Calculated properties

- deposition of TiSi2(s) from Ti(C6H6)2(g) and 2 SiH4(g), releasing 2 C6H6(g) and 4 H2(g): ωB97M(2) with measured sublimation enthalpies and rev-vdW-DF2's formation energy of the solid (remark: the same calculation in ωB97M-V missed its lab check) enthalpy change of the reaction at 298 K -2.08 eV
- overall reaction PtF6(g) + (5/4) Si2H6(g) = PtSi(s) + (3/2) SiF4(g) + (15/4) H2(g): ωB97M(2) with measured sublimation enthalpies and rev-vdW-DF2's formation energy of the solid (remark: the same calculation in ωB97M-V missed its lab check) enthalpy change of the reaction at 298 K -20.52 eV
- reaction Ru(PhEt)(chd)(g) + 5 CH3CH2OH(g) → Ru(s) + 5 CH3CHO(g) + 7 C2H4(g), PhEt: ethylbenzene, chd: 1,3-cyclohexadiene: ωB97M(2) with measured sublimation enthalpies (remark: the same calculation in ωB97M-V missed its lab check) enthalpy change of the reaction at 298 K 6.04 eV
- reaction 2 Ni(CH2CHCH2)Cp(g) + SiCl4(g) + 8/5 H2(g) → Ni2Si(s) + 16/5 CpH(g) + 4 HCl(g): ωB97M-V with measured sublimation enthalpies and rev-vdW-DF2's formation energy of the solid (remark: this method missed its lab check) enthalpy change of the reaction at 298 K -0.38 eV
- reaction CoCp2(g) + 5 H2(g) → Co(s) + 2 CH3CHCH2(g) + 2 C2H4(g): ωB97M(2) with measured sublimation enthalpies (remark: the same calculation in ωB97M-V missed its lab check) enthalpy change of the reaction at 298 K -0.41 eV
- reaction TaCp(CO)4(g) + 2 SiH3N(CH3)2(g) → TaSi2(s) + 2 CH3NCH2(g) + 5/3 CH3CCH(g) + 4 CO(g) + 19/6 H2(g): ωB97M(2) with measured sublimation enthalpies and rev-vdW-DF2's formation energy of the solid (remark: the same calculation in ωB97M-V missed its lab check) enthalpy change of the reaction at 298 K 5.87 eV
- reaction MoOCl4(g) + 4/3 CH3OH(g) → Mo(s) + 1/3 CO2(g) + CO(g) + 4 HCl(g) + 2/3 H2O(g): ωB97M-V with measured sublimation enthalpies (remark: this method missed its lab check) enthalpy change of the reaction at 298 K -0.04 eV
- the reaction TiCl4(g) + 7/3 Al(CH3)3(g) + 7/2 H2(g) → TiAl(s) + 4/3 AlCl3(g) + 7 CH4(g): CCSD(T) with measured sublimation enthalpies and rev-vdW-DF2's formation energy of the solid enthalpy change of the reaction at 298 K -4.89 eV
- the reaction 3 Ni(acac)2(g) + AlCl3(g) + 9/2 H2(g) → Ni3Al(s) + 6 CH3CCC(CH3)O(g) + 3 HCl(g) + 6 H2O(g), acac: acetylacetonate: CCSD(T) with measured sublimation enthalpies and rev-vdW-DF2's formation energy of the solid enthalpy change of the reaction at 298 K 11.61 eV
- reaction Ti(CH3)2Cp2(g) + 7/2 [AlCl3]2(g) + 17/2 H2(g) → Al3Ti(s) + 2 AlCp(g) + 2 Al(CH3)Cl2(g) + 17 HCl(g): CCSD(T) with measured sublimation enthalpies and rev-vdW-DF2's formation energy of the solid enthalpy change of the reaction at 298 K 23.84 eV
- reaction Ir(Me-amd)(CO)2(g) → Ir(s) + CH3CHNCH3(g) + HCN(g) + 2 CO(g) + 1/2 H2(g), Me-amd: N,N'-dimethylacetamidinate: ωB97M(2) with measured sublimation enthalpies (remark: the same calculation in ωB97M-V missed its lab check) enthalpy change of the reaction at 298 K 2.70 eV
- reaction of Mo(C6H6)2(g) with 2 SiHCl3(g) and 2 H2(g) to give MoSi2(s), 2 C6H6(g) and 6 HCl(g): CCSD(T) with measured sublimation enthalpies and rev-vdW-DF2's formation energy of the solid enthalpy change of the reaction at 298 K 1.16 eV
- reaction 3 [AlCl3]2(g) + 1/2 [ScBr3]2(g) + 6 H2(g) → Al3Sc(s) + 3 AlBrCl2(g) + 12 HCl(g): ωB97M-V with measured sublimation enthalpies and rev-vdW-DF2's formation energy of the solid (remark: this method missed its lab check) enthalpy change of the reaction at 298 K 16.69 eV
- the reaction 3 Rh(acac)(CO)2(g) + 4 SiH3CH3(g) → Rh3Si4(s) + 3 CH3CCH(g) + 3 CH2CO(g) + 9 CO(g) + 12 H2(g) + CH3(g), acac: acetylacetonate: ωB97M-V with measured sublimation enthalpies and rev-vdW-DF2's formation energy of the solid (remark: this method missed its lab check) enthalpy change of the reaction at 298 K 11.66 eV
- reaction 4/3 AlH3(N(CH3)3)(g) + 1/2 [RhCl(CO)2]2(g) → RhAl(s) + 1/3 AlCl3(g) + 4/3 N(CH3)3(g) + 2 CO(g) + 2 H2(g): ωB97M(2) with measured sublimation enthalpies and rev-vdW-DF2's formation energy of the solid (remark: the same calculation in ωB97M-V missed its lab check) enthalpy change of the reaction at 298 K -1.85 eV
- the reaction 2 Co(CO)3(NO)(g) + 9 AlH(CH3)2(g) → Co2Al9(s) + 2 HCN(g) + 8 CO(g) + 19/2 H2(g) + 14 CH3(g): ωB97M-V with measured sublimation enthalpies and rev-vdW-DF2's formation energy of the solid (remark: this method missed its lab check) enthalpy change of the reaction at 298 K 18.29 eV
- reaction Ni(CH2CHCH2)Cp(g) + 3 SiH2I2(g) → NiSi2(s) + CpH(g) + CH3CHCH2(g) + SiI2(g) + 4 HI(g): CCSD(T) with measured sublimation enthalpies and rev-vdW-DF2's formation energy of the solid enthalpy change of the reaction at 298 K 1.91 eV
- the reaction RhCp(CO)2(g) + 19/4 H2O2(g) → Rh(s) + 3/4 CpH(g) + 13/4 CO2(g) + 5 H2O(g): ωB97M-V with measured sublimation enthalpies (remark: this method missed its lab check) enthalpy change of the reaction at 298 K -16.67 eV
- reaction IrCl(CO)3(g) + 3/2 SiH2Cl2(g) → IrSi(s) + 1/2 SiCl2(g) + 3 CO(g) + 3 HCl(g): ωB97M(2) with measured sublimation enthalpies and rev-vdW-DF2's formation energy of the solid (remark: the same calculation in ωB97M-V missed its lab check) enthalpy change of the reaction at 298 K 2.62 eV
- reaction Nb(CH3O)5(g) + 2 SiH4(g) → NbSi2(s) + 5 CO(g) + 23/2 H2(g): ωB97M(2) with measured sublimation enthalpies and rev-vdW-DF2's formation energy of the solid (remark: the same calculation in ωB97M-V missed its lab check) enthalpy change of the reaction at 298 K 5.78 eV
- reaction 4 Al(C2H5)3(g) + TiCl4(g) → Ti(s) + 4 Al(C2H5)2Cl(g) + 4 C2H4(g) + 2 H2(g): ωB97M(2) with measured sublimation enthalpies (remark: the same calculation in ωB97M-V missed its lab check) enthalpy change of the reaction at 298 K 2.50 eV
- reaction 2 [Al(N(CH3)2)3]2(g) + TiCl4(g) → TiAl2(s) + 2 Al(N(CH3)2)Cl2(g) + 10 CH3NCH2(g) + 5 H2(g): ωB97M(2) with measured sublimation enthalpies and rev-vdW-DF2's formation energy of the solid (remark: the same calculation in ωB97M-V missed its lab check) enthalpy change of the reaction at 298 K 16.39 eV
- the reaction Ni(EtCp)2(g) + 3 AlH(CH3)2(g) → NiAl(s) + 2 Al(CH3)3(g) + 2 cyclo[C(CHCH3)CHCHCHCH](g) + 5/2 H2(g): ωB97M-V with measured sublimation enthalpies and rev-vdW-DF2's formation energy of the solid (remark: this method missed its lab check) enthalpy change of the reaction at 298 K -0.97 eV
- reaction CoCp(CO)2(g) + 2 Al(CH3)2Cl(g) + 3 H2(g) → CoAl(s) + Al(CH3)Cl2(g) + CH3CHCH2(g) + C2H4(g) + 2 CO(g) + 2 CH3(g) + CH4(g): ωB97M(2) with measured sublimation enthalpies and rev-vdW-DF2's formation energy of the solid (remark: the same calculation in ωB97M-V missed its lab check) enthalpy change of the reaction at 298 K 4.21 eV